First-principles data

According to RPBE, S on a lattice site (S_{Fe}) in bcc Fe (space group Im-3m) (remark: this method missed its lab check) has a diagonal component of the isotropic elastic dipole tensor, P11 = P22 = P33 (positive for lattice expansion) of 3.4 eV. At the HSE06 level, a Cr-for-Mg substitution (Cr_{Mg}) in MgO (most favourable atomic arrangement for each defect charge) (remark: the supercell may bias an open shell's anisotropy; not checked against measurements) shows a one third of the trace of the isotropic elastic dipole tensor, Tr(P)/3, in the +1 charge state with the Fermi energy at the valence-band edge (positive if the defect expands the lattice) of -1.0 eV. According to PBEsol, Ag on Rh's site in Rh (space group Fm-3m) (remark: this method missed its lab check) has a diagonal component of the isotropic elastic dipole tensor, P11 = P22 = P33 (positive for lattice expansion) of 5.2 eV. At the RPBE level, Ga on a lattice site (Ga_{W}) in W (remark: the same calculation in PBEsol missed its lab check) shows a diagonal component of the isotropic elastic dipole tensor, P11 = P22 = P33 (positive for lattice expansion) of -1.7 eV. According to HSE06, In on Si's site in diamond cubic Si (space group Fd-3m) (in its lowest form at each charge) has a one third of the trace of the isotropic elastic dipole tensor, Tr(P)/3, in the -1 charge state with the Fermi energy at the valence-band edge (positive if the defect expands the lattice) of 7.1 eV. According to RPBE, a Sc-for-Ti substitution (Sc_{Ti}) in NTi (remark: not checked against measurements) has a diagonal component of the isotropic elastic dipole tensor, P11 = P22 = P33 (positive for lattice expansion) of 5.4 eV. At the HSE06 level, interstitial Ge in zinc-blende InP (space group F-43m) (in the lowest form on its migration path) (remark: the same calculation in r2SCAN missed its lab check) shows a one third of the trace of the isotropic elastic dipole tensor, Tr(P)/3, in the +2 charge state with the Fermi energy at the valence-band edge (positive if the defect expands the lattice) of 10.6 eV. According to PBEsol, Mg on a lattice site (Mg_{Pt}) in Pt (remark: this method missed its lab check) has a diagonal component of the isotropic elastic dipole tensor, P11 = P22 = P33 (positive for lattice expansion) of -0.6 eV. At the r2SCAN level, a Li interstitial (Li_{i}) in GaP (in the most stable geometry along its diffusion pathway) (remark: not checked against measurements) shows a one third of the trace of the isotropic elastic dipole tensor, Tr(P)/3, in the +1 charge state with the Fermi energy at the valence-band edge (positive if the defect expands the lattice) of 4.8 eV. At the r2SCAN level, a Cu-for-Ru substitution (Cu_{Ru}) in CsCl-type AlRu (remark: not checked against measurements) shows a diagonal component of the isotropic elastic dipole tensor, P11 = P22 = P33 (positive for lattice expansion) of -1.0 eV. According to RPBE, Ag on a lattice site (Ag_{Ta}) in body-centered cubic Ta (remark: the same calculation in PBEsol missed its lab check) has a diagonal component of the isotropic elastic dipole tensor, P11 = P22 = P33 (positive for lattice expansion) of -0.7 eV. At the RPBE level, Re on a lattice site (Re_{Ni}) in Ni (remark: this method missed its lab check) shows a diagonal component of the isotropic elastic dipole tensor, P11 = P22 = P33 (positive for lattice expansion) of 4.4 eV. At the RPBE level, W on a lattice site (W_{Au}) in Au (remark: the same calculation in PBEsol missed its lab check) shows a diagonal component of the isotropic elastic dipole tensor, P11 = P22 = P33 (positive for lattice expansion) of -1.4 eV. At the HSE06 level, a Fe-for-B substitution (Fe_{B}) in c-BN (most favourable atomic arrangement for each defect charge) (remark: not checked against measurements) shows a diagonal component of the isotropic elastic dipole tensor, P11 = P22 = P33 (charge state 0, positive for lattice expansion) of 25.7 eV. According to r2SCAN, Zn on Ni's site in B2 NiAl (space group Pm-3m) (remark: not checked against measurements) has a diagonal component of the isotropic elastic dipole tensor, P11 = P22 = P33 (positive for lattice expansion) of 5.2 eV. According to RPBE, a Rh-for-Ni substitution (Rh_{Ni}) in fluorite-type NiSi2 (remark: not checked against measurements) has a diagonal component of the isotropic elastic dipole tensor, P11 = P22 = P33 (positive for lattice expansion) of 4.0 eV. At the r2SCAN level, a Ta interstitial (Ta_{i}) in Ge (in the most stable geometry along its diffusion pathway) (remark: this method missed its lab check) shows a one third of the trace of the isotropic elastic dipole tensor, Tr(P)/3, in the +2 charge state with the Fermi energy at the valence-band edge (positive if the defect expands the lattice) of 8.4 eV. At the r2SCAN level, Co on Ga's site in zinc-blende GaAs (space group F-43m) (in its lowest form at each charge) shows a one third of the trace of the isotropic elastic dipole tensor, Tr(P)/3, in the -1 charge state with the Fermi energy at the valence-band edge (positive if the defect expands the lattice) of -2.1 eV. At the PBEsol level, Mg on Co's site in fluorite-type CoSi2 (space group Fm-3m) (remark: not checked against measurements) shows a diagonal component of the isotropic elastic dipole tensor, P11 = P22 = P33 (positive for lattice expansion) of 17.8 eV. According to DD-r²SCAN, a Ru-for-Si substitution (Ru_{Si}) in zinc-blende GeSi (space group F-43m) (ordered alloy, ground-state structure in each charge state) (remark: the same atoms are lower as another defect; not checked against measurements) has a diagonal component of the isotropic elastic dipole tensor, P11 = P22 = P33 (charge state 0, positive for lattice expansion) of -0.4 eV. At the DD-r²SCAN level, a Mn-for-Si substitution (Mn_{Si}) in 3C-CSi (space group F-43m) (most favourable atomic arrangement for each defect charge) (remark: not checked against measurements) shows a one third of the trace of the isotropic elastic dipole tensor, Tr(P)/3, in the +1 charge state with the Fermi energy at the valence-band edge (positive if the defect expands the lattice) of 1.9 eV. According to PBEsol, Ti on a lattice site (Ti_{Cu}) in Cu (remark: this method missed its lab check) has a diagonal component of the isotropic elastic dipole tensor, P11 = P22 = P33 (positive for lattice expansion) of 5.1 eV. At the PBEsol level, vanadium on a lattice site in Ag (remark: this method missed its lab check) shows a diagonal component of the isotropic elastic dipole tensor, P11 = P22 = P33 (positive for lattice expansion) of -0.6 eV. According to r2SCAN, a He interstitial (He_{i}) in C (space group Fd-3m) (in the most stable geometry along its diffusion pathway) (remark: this method missed its lab check) has a diagonal component of the isotropic elastic dipole tensor, P11 = P22 = P33 (charge state 0, positive for lattice expansion) of 12.1 eV. At the HSE06 level, a Na interstitial (Na_{i}) in cubic O3Y2 (space group Ia-3) (in the most stable geometry along its diffusion pathway) (remark: a rival form or path lies close; not checked against measurements) shows a one third of the trace of the isotropic elastic dipole tensor, Tr(P)/3, in the +1 charge state with the Fermi energy at the valence-band edge (positive if the defect expands the lattice) of 6.3 eV. According to RPBE, Ir on Zr's site in rock-salt ZrN (space group Fm-3m) (remark: not checked against measurements) has a diagonal component of the isotropic elastic dipole tensor, P11 = P22 = P33 (positive for lattice expansion) of -3.6 eV. According to PBEsol, an Y-for-Sc substitution (Y_{Sc}) in L12 Al3Sc (remark: not checked against measurements) has a diagonal component of the isotropic elastic dipole tensor, P11 = P22 = P33 (positive for lattice expansion) of 4.4 eV. According to PBEsol, Re on Mo's site in Mo (space group Im-3m) (remark: this method missed its lab check) has a diagonal component of the isotropic elastic dipole tensor, P11 = P22 = P33 (positive for lattice expansion) of -1.4 eV. According to RPBE, a Sn-for-Ta substitution (Sn_{Ta}) in rock-salt CTa (space group Fm-3m) (remark: not checked against measurements) has a diagonal component of the isotropic elastic dipole tensor, P11 = P22 = P33 (positive for lattice expansion) of 9.1 eV.